Relaxed structures from a DFT study of a Si dangling bond (backed by two Si and one O) near the interface of Al2O3 on Si(001)

They can include metastable forms and reference structures, such as a clean host or a free molecule. Learned potentials proposed many of the starting structures, and made any amorphous part.

A reaction's end (Al54FH5O94Si104), relaxed in r2SCAN:
258
Lattice="10.8885 0 0 0 10.8885 0 0.0498 0.3116 31.9149" pbc="T T T"
O 1.462 4.311 0.137
O 4.013 7.061 0.123
Si 8.333 2.584 0.545
Si 6.026 10.42 0.466
Si 10.671 0.458 0.645
Si 0.193 5.331 0.561
Si 5.067 5.895 0.574
Si 7.752 8.758 0.647
Si 2.998 8.204 0.74
Si 2.555 3.334 0.862
Si 6.843 1.34 1.847
Si 6.8 6.967 1.831
Si 1.433 1.551 1.924
Si 9.53 4.167 1.88
Si 1.349 6.961 1.871
Si 9.494 9.718 1.893
Si 4.295 9.678 1.952
Si 4.105 4.421 2.154
Si 2.841 0.159 3.213
Si 5.513 2.837 3.201
Si 8.189 5.594 3.177
Si 0.017 8.342 3.206
Si 0.006 2.864 3.308
Si 8.193 0.149 3.355
Si 2.658 5.712 3.418
Si 5.523 8.281 3.351
Si 4.134 1.532 4.614
Si 6.853 4.228 4.574
Si 9.539 6.968 4.577
Si 1.416 9.698 4.562
Si 9.563 1.513 4.682
Si 1.351 4.24 4.682
Si 4.104 7.006 4.713
Si 6.864 9.645 4.702
Si 0.063 0.141 5.974
Si 5.477 0.157 5.998
Si 2.754 2.872 5.987
Si 8.196 2.899 5.994
Si 5.479 5.576 5.968
Si 10.884 5.622 5.995
Si 8.224 8.291 6.023
Si 2.738 8.372 6.011
Si 4.119 4.233 7.335
Si 1.387 6.976 7.35
Si 9.596 9.675 7.345
Si 1.398 1.504 7.355
Si 6.843 1.523 7.357
Si 9.545 4.254 7.367
Si 6.834 6.931 7.356
Si 4.104 9.703 7.374
Si 8.225 0.15 8.697
Si 2.743 0.152 8.734
Si 0.022 2.869 8.705
Si 5.469 2.888 8.703
Si 2.764 5.598 8.69
Si 8.192 5.596 8.734
Si 0.042 8.332 8.72
Si 5.471 8.312 8.705
Si 1.394 4.237 10.044
Si 4.113 1.521 10.051
Si 9.559 1.507 10.099
Si 6.835 4.229 10.082
Si 4.123 6.942 10.079
Si 9.557 6.987 10.064
Si 1.383 9.677 10.107
Si 6.859 9.672 10.05
Si 5.512 0.18 11.375
Si 2.736 2.854 11.399
Si 0.033 5.617 11.382
Si 2.749 8.292 11.433
Si 10.905 0.139 11.486
Si 8.165 2.855 11.452
Si 5.522 5.61 11.454
Si 8.201 8.322 11.45
Si 4.152 4.177 12.709
Si 9.529 4.29 12.719
Si 4.173 9.686 12.681
Si 1.394 1.519 12.817
Si 1.37 6.931 12.796
Si 6.82 1.48 12.85
Si 6.893 6.964 12.864
Si 9.51 9.68 12.865
Si 2.809 5.516 14.02
Si 10.832 2.938 14.067
Si 5.516 8.419 14.111
Si 2.843 10.988 14.069
Si 5.438 2.857 14.179
Si 8.259 5.566 14.239
Si 10.865 8.272 14.18
Si 8.138 0.142 14.289
Si 4.136 6.97 15.268
Si 1.431 4.186 15.375
Si 1.424 9.671 15.38
Si 9.486 1.654 15.53
Si 6.814 4.188 15.55
Si 4.088 1.465 15.569
Si 9.585 6.936 15.695
Si 6.753 9.675 15.729
Si 0.446 0.601 16.424
Si 2.149 2.277 16.581
Si 2.66 8.134 16.627
Si 5.669 5.897 16.653
Si 0.506 5.799 16.766
Si 7.959 8.089 17.036
Si 5.579 0.422 17.106
Si 7.944 2.719 17.054
O 1.56 7.012 17.169
O 6.838 6.892 17.296
O 6.952 1.375 17.518
H 0.128 0.308 17.85
H 4.869 5.356 17.768
O 3.593 8.712 17.798
O 2.196 2.345 18.243
O 0.417 5.026 18.207
O 8.508 8.742 18.4
O 8.29 3.339 18.48
O 5.18 0.361 18.742
Al 1.054 3.618 19.25
Al 1.603 0.838 19.285
O 1.497 10.013 19.264
Al 7.014 0.871 19.419
Al 3.74 8.251 19.455
O 8.776 0.597 19.604
O 2.496 4.665 19.583
O 5.443 7.609 19.587
O 0.332 2.042 19.67
O 5.411 4.694 19.818
Al 1.164 6.038 19.755
O 7.925 5.603 19.858
Al 8.645 9.621 19.939
Al 6.261 6.146 20.025
O 2.255 7.461 20
O 10.695 7.196 20.09
Al 7.638 3.767 20.153
O 6.582 2.288 20.314
Al 0.863 8.77 20.349
O 6.905 10.148 20.325
Al 4.422 11.075 20.427
O 2.875 1.025 20.516
Al 9.829 1.588 20.627
Al 3.899 4.417 20.568
O 0.276 4.669 20.576
Al 9.13 6.614 20.706
O 4.284 9.378 20.71
O 10.177 9.617 20.796
Al 6.029 8.687 20.979
O 8.088 8.092 21.087
O 9.075 3.119 21.167
O 4.127 3.014 21.603
O 6.107 6.615 21.775
O 5.232 0.717 21.918
O 10.631 0.921 22.03
O 6.932 4.049 22.044
O 3.409 5.476 22.006
Al 2.798 1.903 22.055
Al 5.845 2.493 22.059
O 1.385 9.201 22.104
Al 10.452 4.413 22.153
O 9.092 5.671 22.234
O 1.52 3.117 22.376
Al 10.646 10.024 22.506
Al 4.656 6.451 22.747
O 6.228 9.121 22.742
O 7.365 1.661 22.906
Al 8.217 8.43 22.89
Al 6.679 10.917 22.892
Al 8.329 3.106 22.973
Al 2.178 4.634 22.993
O 0.724 5.594 23.062
Al 7.226 5.563 23.094
O 10.006 8.29 23.175
O 8.37 10.211 23.209
O 2.175 0.89 23.334
O 3.991 7.947 23.255
Al 2.441 8.76 23.4
Al 0.424 1.774 23.529
O 10.073 3.145 23.456
O 5.277 2.733 23.929
Al 10.913 6.983 23.949
O 5.492 5.556 23.98
O 7.66 7.132 23.957
O 10.749 10.818 24.227
O 7.951 4.336 24.303
Al 4.994 9.169 24.269
O 2.983 4.125 24.454
O 5.761 10.818 24.493
O 1.48 7.83 24.57
Al 4.752 4.196 24.708
O 3.232 9.761 24.69
Al 9.13 10.496 24.807
Al 2.187 0.428 25.086
Al 5.103 1.423 25.058
O 1.055 2.022 25.319
O 10.252 6.155 25.359
Al 8.864 5.062 25.584
Al 7.395 7.671 25.645
O 5.704 8.274 25.646
O 3.479 1.569 25.68
O 8.532 9.058 25.658
Al 2.337 3.113 25.887
O 8.577 0.641 26.134
Al 2.001 8.42 26.2
O 7.707 6.083 26.443
O 1.458 10.198 26.405
O 5.916 2.064 26.495
O 4.501 4.345 26.485
O 1.838 4.855 26.61
O 9.862 4.224 26.801
O 3.475 7.419 26.756
Al 0.264 5.729 26.927
Al 7.365 1.379 27.126
Al 3.386 5.686 27.057
O 0.806 7.499 27.18
Al 8.241 9.75 27.325
Al 5.19 8.097 27.423
Al 4.737 2.831 27.656
O 7.268 8.28 27.652
Al 0.43 10.883 27.7
O 2.783 2.838 27.775
O 9.952 9.728 27.89
Al 9.658 2.976 27.973
O 7.948 2.651 28.149
Al 7.617 6.586 28.171
O 7.075 10.881 28.151
O 10.592 1.523 28.309
O 5.674 6.552 28.317
O 4.708 9.392 28.415
O 9.438 6.875 28.511
Al 10.631 8.14 28.454
O 4.519 1.315 28.658
O 0.496 5.211 28.688
Al 1.904 4.169 28.792
O 3.312 5.28 28.833
O 1.772 10.939 28.898
O 5.603 3.762 28.961
Al 2.791 1.482 29.132
Al 5.5 10.747 29.082
O 7.939 5.243 29.327
Al 4.987 5.379 29.413
Al 7.305 3.628 29.514
Al 9.81 5.408 29.62
O 9.836 3.508 29.677
O 1.593 2.755 29.88
O 0.501 8.605 29.874
Al 10.845 2.086 30.129
Al 1.376 9.954 30.348
F 3.23 1.022 30.824
O 5.841 10.92 30.796
O 0.349 0.444 31.002
O 5.352 5.37 31.112
H 3.672 2.098 31.234
O 7.475 3.17 31.165
O 10.285 6.014 31.175
H 8.233 8.691 31.182
H 4.586 3.645 31.462
O 2.489 9.488 31.531
O 3.748 3.137 31.558
O 9.747 2 31.89

A reaction's end (Al54FH5O94Si104), relaxed in r2SCAN:
258
Lattice="10.8885 0 0 0 10.8885 0 0.0498 0.3116 31.9149" pbc="T T T"
O 1.389 4.145 0.043
O 4.02 7.059 0.116
Si 2.467 3.001 0.538
Si 0.213 5.24 0.524
Si 5.099 5.879 0.504
Si 10.664 0.428 0.642
Si 8.383 2.606 0.571
Si 7.767 8.624 0.64
Si 6.077 10.291 0.635
Si 3.021 8.214 0.717
Si 6.916 1.277 1.847
Si 4.087 4.174 1.806
Si 1.382 6.891 1.793
Si 9.507 9.643 1.849
Si 9.581 4.127 1.928
Si 6.789 6.885 1.861
Si 1.387 1.478 1.963
Si 4.299 9.598 2.033
Si 5.507 2.766 3.101
Si 2.833 0.109 3.232
Si 2.734 5.53 3.216
Si 8.202 5.535 3.191
Si 0.039 8.256 3.154
Si 8.246 0.076 3.349
Si 0.02 2.808 3.348
Si 5.557 8.202 3.393
Si 6.84 4.14 4.528
Si 1.42 9.609 4.541
Si 4.159 1.492 4.584
Si 1.409 4.199 4.634
Si 4.104 6.85 4.627
Si 9.56 6.918 4.563
Si 9.585 1.439 4.695
Si 6.898 9.596 4.706
Si 5.496 5.494 5.939
Si 2.755 8.252 5.946
Si 0.09 0.066 5.97
Si 5.494 0.11 5.976
Si 2.784 2.827 5.964
Si 8.19 2.828 5.969
Si 0.034 5.567 5.957
Si 8.255 8.239 6.02
Si 1.426 1.45 7.329
Si 4.139 4.177 7.328
Si 9.563 4.195 7.319
Si 1.402 6.916 7.335
Si 6.849 6.868 7.324
Si 4.115 9.618 7.314
Si 9.616 9.622 7.347
Si 6.849 1.469 7.352
Si 2.768 0.084 8.695
Si 8.24 0.102 8.688
Si 0.038 2.816 8.674
Si 5.485 2.837 8.7
Si 2.782 5.547 8.677
Si 8.216 5.54 8.702
Si 0.065 8.279 8.711
Si 5.488 8.257 8.673
Si 4.125 1.461 10.031
Si 1.403 4.189 10.023
Si 9.57 6.937 10.046
Si 6.867 9.623 10.03
Si 9.575 1.468 10.082
Si 6.855 4.187 10.065
Si 4.138 6.9 10.062
Si 1.402 9.634 10.091
Si 5.527 0.135 11.364
Si 2.747 2.807 11.377
Si 8.183 2.819 11.44
Si 0.049 5.574 11.367
Si 5.54 5.574 11.437
Si 2.768 8.255 11.421
Si 8.214 8.281 11.432
Si 0.034 10.991 11.47
Si 4.16 4.141 12.686
Si 9.542 4.258 12.709
Si 4.184 9.653 12.676
Si 6.832 1.447 12.837
Si 1.404 1.487 12.806
Si 1.382 6.899 12.781
Si 9.519 9.649 12.848
Si 6.904 6.934 12.853
Si 2.824 5.486 14.008
Si 10.844 2.911 14.06
Si 5.531 8.393 14.107
Si 2.854 10.963 14.061
Si 5.448 2.831 14.163
Si 8.275 5.544 14.227
Si 10.876 8.247 14.165
Si 8.151 11.006 14.282
Si 4.147 6.945 15.262
Si 1.437 4.169 15.368
Si 1.428 9.653 15.368
Si 9.495 1.635 15.528
Si 6.823 4.173 15.531
Si 4.092 1.451 15.56
Si 9.591 6.922 15.688
Si 6.758 9.663 15.728
Si 0.455 0.583 16.425
Si 2.153 2.266 16.579
Si 5.686 5.88 16.648
Si 2.669 8.12 16.613
Si 0.513 5.79 16.759
Si 7.949 2.718 17.046
Si 7.967 8.083 17.036
Si 5.58 0.422 17.105
O 1.571 7 17.165
O 6.849 6.881 17.298
O 6.957 1.375 17.516
H 4.895 5.329 17.765
O 3.594 8.714 17.783
H 0.137 0.296 17.853
O 2.196 2.353 18.241
O 0.419 5.03 18.207
O 8.519 8.747 18.398
O 8.275 3.356 18.471
O 5.168 0.39 18.738
Al 1.613 0.86 19.295
Al 1.06 3.634 19.253
O 1.523 10.034 19.274
Al 7.014 0.903 19.415
Al 3.733 8.285 19.449
O 8.777 0.631 19.607
O 2.5 4.682 19.591
O 5.439 7.642 19.581
O 0.34 2.059 19.687
O 5.41 4.722 19.832
Al 1.164 6.058 19.754
O 7.92 5.634 19.858
Al 8.648 9.652 19.927
Al 6.256 6.179 20.022
O 2.254 7.484 20.002
Al 7.63 3.796 20.147
O 10.696 7.222 20.092
O 6.575 2.316 20.317
O 6.904 10.175 20.299
Al 4.426 0.221 20.429
Al 0.864 8.797 20.352
O 2.88 1.062 20.531
Al 9.827 1.618 20.637
Al 3.898 4.447 20.584
O 0.28 4.688 20.578
Al 9.123 6.652 20.701
O 4.283 9.411 20.705
O 10.181 9.661 20.792
Al 6.027 8.725 20.971
O 8.088 8.133 21.083
O 9.066 3.152 21.165
O 4.129 3.051 21.633
O 6.101 6.658 21.773
O 5.232 0.751 21.925
O 6.926 4.086 22.05
O 3.406 5.512 22.017
O 10.613 0.96 22.059
Al 2.808 1.927 22.077
Al 5.847 2.526 22.069
O 1.385 9.243 22.102
Al 10.445 4.461 22.152
O 9.089 5.714 22.232
O 1.53 3.144 22.405
Al 10.651 10.064 22.513
Al 4.65 6.499 22.746
O 6.23 9.168 22.735
O 7.361 1.703 22.916
Al 8.209 8.48 22.884
Al 6.673 10.961 22.92
Al 8.324 3.15 22.974
Al 2.178 4.67 23.01
O 0.727 5.637 23.047
Al 7.218 5.607 23.095
O 3.984 8.003 23.247
O 10.001 8.338 23.16
O 8.362 10.252 23.258
O 2.172 0.919 23.356
Al 2.428 8.803 23.404
Al 0.433 1.839 23.535
O 10.069 3.199 23.454
Al 10.908 7.028 23.928
O 7.659 7.182 23.95
O 5.279 2.768 23.974
O 5.486 5.604 23.979
O 7.941 4.381 24.306
Al 4.976 9.212 24.265
O 10.774 10.841 24.259
O 2.975 4.187 24.489
O 5.722 10.86 24.495
O 1.465 7.873 24.561
Al 4.754 4.246 24.724
O 3.193 9.781 24.731
Al 9.154 10.508 24.844
Al 2.136 0.466 25.118
Al 5.067 1.455 25.094
O 1.045 2.089 25.334
O 10.261 6.179 25.326
Al 8.866 5.103 25.579
Al 7.407 7.73 25.636
O 5.71 8.328 25.625
O 3.442 1.597 25.7
O 8.597 9.062 25.698
Al 2.362 3.142 25.917
O 8.513 0.62 26.173
Al 2 8.487 26.187
O 7.749 6.163 26.443
O 4.529 4.389 26.494
O 1.473 10.261 26.499
O 5.847 2.014 26.583
O 1.858 4.882 26.697
O 3.466 7.481 26.733
O 9.877 4.257 26.775
Al 0.268 5.794 26.887
Al 3.456 5.752 27.078
O 0.776 7.558 27.127
Al 7.344 1.405 27.183
Al 5.187 8.157 27.394
Al 8.267 9.807 27.354
O 7.223 8.367 27.644
Al 4.746 2.878 27.737
O 2.872 2.925 27.832
Al 0.492 10.943 27.833
O 9.971 9.799 27.945
Al 9.635 3.025 27.959
O 7.917 2.72 28.137
O 5.637 6.588 28.212
Al 7.608 6.683 28.161
O 10.5 1.531 28.343
O 7.076 10.928 28.25
Al 10.665 8.204 28.45
O 4.688 9.429 28.424
O 9.384 7.049 28.608
Al 1.847 4.327 28.694
O 0.433 5.375 28.662
O 4.51 1.396 28.898
O 3.311 5.372 28.852
O 5.629 3.836 28.966
O 1.887 11.164 29.021
Al 5.464 10.782 29.074
Al 2.785 1.798 29.343
O 7.931 5.329 29.265
Al 5.007 5.449 29.39
Al 7.329 3.723 29.54
O 9.772 3.596 29.636
Al 9.766 5.5 29.612
O 1.378 2.926 29.711
O 0.707 8.704 29.761
Al 10.738 2.156 30.131
Al 1.492 10.051 30.362
O 5.789 11.005 30.901
O 0.396 0.481 31.011
O 5.585 5.635 30.985
H 5.643 1.172 31.055
H 8.186 8.601 31.148
O 3.194 2.435 31.162
O 7.662 3.376 31.186
O 10.269 6.021 31.194
H 4.261 2.395 31.35
O 2.636 9.634 31.546
F 5.454 2.347 31.562
O 9.763 1.993 31.866

A reaction's end (Al54FH5O94Si104), relaxed in r2SCAN:
258
Lattice="10.8885 0 0 0 10.8885 0 0.0498 0.3116 31.9149" pbc="T T T"
O 1.39 4.108 0.061
O 4.02 7.041 0.067
Si 8.376 2.587 0.536
Si 0.221 5.225 0.531
Si 6.002 10.374 0.509
Si 10.654 0.411 0.631
Si 2.451 2.971 0.605
Si 5.037 5.865 0.587
Si 7.704 8.684 0.632
Si 3.03 8.203 0.716
Si 6.874 1.301 1.821
Si 1.377 6.889 1.796
Si 9.475 9.639 1.838
Si 9.554 4.126 1.904
Si 4.019 4.183 1.913
Si 6.773 6.907 1.851
Si 1.354 1.446 1.99
Si 4.304 9.616 2.008
Si 5.49 2.77 3.14
Si 0.017 8.257 3.144
Si 2.818 0.081 3.237
Si 8.176 5.534 3.178
Si 8.203 0.082 3.322
Si 10.867 2.802 3.344
Si 2.674 5.549 3.278
Si 5.522 8.207 3.387
Si 6.821 4.152 4.544
Si 1.393 9.602 4.547
Si 4.133 1.478 4.594
Si 4.081 6.864 4.647
Si 9.538 6.914 4.554
Si 9.541 1.433 4.688
Si 1.357 4.186 4.657
Si 6.872 9.595 4.696
Si 0.057 0.066 5.964
Si 5.471 0.102 5.983
Si 2.756 2.819 5.97
Si 8.166 2.828 5.977
Si 5.473 5.502 5.951
Si 10.884 5.565 5.971
Si 8.232 8.239 6.011
Si 2.728 8.256 5.963
Si 1.396 1.444 7.331
Si 4.114 4.173 7.33
Si 9.533 4.192 7.334
Si 1.376 6.911 7.342
Si 6.83 6.873 7.33
Si 4.093 9.618 7.326
Si 9.591 9.618 7.346
Si 6.825 1.465 7.356
Si 2.743 0.084 8.701
Si 8.219 0.099 8.691
Si 0.016 2.814 8.681
Si 5.461 2.834 8.703
Si 2.76 5.543 8.682
Si 8.19 5.541 8.711
Si 0.042 8.277 8.715
Si 5.468 8.257 8.681
Si 4.104 1.459 10.035
Si 1.384 4.184 10.029
Si 6.848 9.621 10.037
Si 9.555 1.463 10.087
Si 6.832 4.184 10.07
Si 4.119 6.895 10.066
Si 9.55 6.935 10.052
Si 1.381 9.63 10.096
Si 5.508 0.135 11.368
Si 2.729 2.804 11.383
Si 8.164 2.816 11.443
Si 0.03 5.572 11.372
Si 5.521 5.571 11.443
Si 2.75 8.252 11.424
Si 8.196 8.28 11.438
Si 10.904 10.988 11.476
Si 4.144 4.137 12.693
Si 9.525 4.253 12.714
Si 4.168 9.648 12.68
Si 6.816 1.444 12.841
Si 1.389 1.482 12.812
Si 1.366 6.895 12.786
Si 6.888 6.93 12.858
Si 9.504 9.644 12.855
Si 2.809 5.483 14.012
Si 10.831 2.908 14.063
Si 5.517 8.39 14.11
Si 2.84 10.958 14.066
Si 5.434 2.828 14.168
Si 8.261 5.54 14.233
Si 10.864 8.243 14.173
Si 8.138 11.002 14.285
Si 4.135 6.941 15.264
Si 1.426 4.164 15.372
Si 1.417 9.648 15.377
Si 9.486 1.63 15.53
Si 6.809 4.169 15.536
Si 4.084 1.443 15.564
Si 9.582 6.914 15.694
Si 6.749 9.657 15.731
Si 0.444 0.58 16.433
Si 2.147 2.26 16.581
Si 2.661 8.115 16.619
Si 5.673 5.878 16.652
Si 0.506 5.784 16.767
Si 7.942 2.716 17.046
Si 7.959 8.077 17.04
Si 5.577 0.416 17.108
O 1.563 6.996 17.174
O 6.839 6.876 17.303
O 6.954 1.37 17.518
H 4.877 5.332 17.768
O 3.596 8.706 17.784
H 0.127 0.294 17.861
O 2.204 2.348 18.243
O 0.421 5.022 18.215
O 8.514 8.742 18.401
O 8.272 3.354 18.47
O 5.171 0.382 18.743
Al 1.623 0.856 19.298
Al 1.075 3.628 19.256
O 1.536 10.03 19.271
Al 7.02 0.899 19.416
Al 3.743 8.283 19.451
O 8.784 0.627 19.606
O 2.517 4.679 19.583
O 5.449 7.642 19.583
O 0.35 2.055 19.689
O 5.43 4.718 19.832
Al 1.178 6.054 19.752
O 7.933 5.634 19.856
Al 8.655 9.649 19.928
Al 6.27 6.18 20.017
O 2.266 7.48 20.003
Al 7.631 3.795 20.146
O 10.707 7.216 20.089
O 6.582 2.311 20.321
Al 0.875 8.792 20.347
O 6.911 10.174 20.306
Al 4.436 0.214 20.433
O 2.891 1.057 20.532
Al 9.833 1.618 20.635
Al 3.914 4.443 20.579
O 0.307 4.682 20.589
Al 9.133 6.654 20.699
O 4.291 9.405 20.712
O 10.193 9.656 20.786
Al 6.037 8.72 20.977
O 8.1 8.132 21.085
O 9.073 3.152 21.16
O 4.143 3.049 21.628
O 6.115 6.657 21.771
O 5.238 0.747 21.931
O 3.418 5.507 22.015
O 10.621 0.957 22.055
Al 2.83 1.92 22.079
Al 5.858 2.522 22.071
O 6.937 4.084 22.053
O 1.399 9.236 22.096
Al 10.453 4.465 22.154
O 9.099 5.715 22.229
O 1.551 3.132 22.414
Al 10.667 10.06 22.507
Al 4.663 6.493 22.744
O 6.247 9.162 22.741
O 7.372 1.7 22.916
Al 8.222 8.477 22.888
Al 6.686 10.957 22.922
Al 8.335 3.148 22.973
Al 2.192 4.665 23.011
O 0.738 5.629 23.057
Al 7.232 5.606 23.095
O 4.002 7.998 23.247
O 10.016 8.336 23.156
O 2.189 0.904 23.349
O 8.378 10.25 23.254
O 10.081 3.196 23.446
Al 2.446 8.799 23.397
Al 0.448 1.839 23.522
Al 0.037 7.031 23.928
O 5.287 2.763 23.97
O 5.501 5.6 23.976
O 7.677 7.176 23.957
O 7.959 4.383 24.308
Al 4.995 9.202 24.274
O 10.799 10.829 24.253
O 2.996 4.185 24.489
O 5.734 10.854 24.497
O 1.489 7.866 24.556
Al 4.775 4.243 24.727
O 3.207 9.766 24.738
Al 9.178 10.499 24.837
Al 2.141 0.458 25.109
Al 5.07 1.447 25.089
O 1.048 2.087 25.323
O 10.263 6.207 25.331
Al 8.878 5.118 25.579
Al 7.427 7.729 25.646
O 5.731 8.318 25.632
O 3.444 1.593 25.689
O 8.616 9.061 25.698
Al 2.365 3.135 25.904
O 8.537 0.622 26.153
Al 2.041 8.49 26.178
O 4.559 4.406 26.499
O 7.75 6.157 26.462
O 1.491 10.257 26.49
O 5.854 2.024 26.567
O 1.874 4.89 26.678
O 3.501 7.475 26.744
O 9.925 4.274 26.751
Al 0.289 5.802 26.88
Al 7.353 1.403 27.147
Al 3.456 5.748 27.064
O 0.814 7.559 27.122
Al 5.215 8.185 27.412
Al 8.28 9.825 27.354
O 7.252 8.377 27.647
Al 4.765 2.886 27.731
O 2.865 2.926 27.808
Al 0.515 10.928 27.822
Al 9.695 3.01 27.899
O 9.989 9.8 27.936
O 7.971 2.748 28.031
Al 7.633 6.699 28.18
O 7.104 10.955 28.245
O 10.555 1.533 28.322
O 5.683 6.642 28.318
Al 10.687 8.205 28.43
O 4.703 9.509 28.35
O 9.423 7.03 28.578
Al 1.875 4.312 28.694
O 0.47 5.364 28.659
O 3.349 5.35 28.843
O 4.518 1.439 28.882
O 5.695 3.841 28.951
O 1.902 11.141 29.015
Al 5.482 10.815 29.126
Al 2.802 1.766 29.309
O 7.949 5.352 29.307
Al 5.038 5.433 29.395
Al 7.43 3.701 29.457
O 9.787 3.585 29.587
Al 9.802 5.499 29.6
O 1.426 2.914 29.739
O 0.71 8.692 29.756
Al 10.762 2.152 30.12
Al 1.492 10.038 30.361
O 5.701 10.878 30.863
O 0.399 0.475 31
O 7.688 3.28 31.099
O 5.453 5.387 31.098
O 3.207 2.331 31.229
O 10.301 6.002 31.183
H 8.154 8.611 31.159
H 4.185 2.338 31.377
H 5.519 4.012 31.481
O 2.609 9.614 31.56
F 5.422 3.074 31.848
O 9.776 1.992 31.855
